DFT results

BaAl3GaO7 (space group P63) was studied in TPSS (remark: doubtful: it includes the strain energy of another functional's geometry), where its ΔE_mix vs. P63/m BaGa4O7 and P63/m BaAl4O7 equals 12.21 meV atom⁻¹.